Calculated properties

We ran optB88-vdW on orthorhombic Y8O3N3 (space group C222) (remark: doubtful: it includes the strain energy of another functional's geometry) and found that its ΔH_mix relative to Y4N3 (I4/mmm) and Y4O3 (I4/mmm) is -22.06 meV/atom.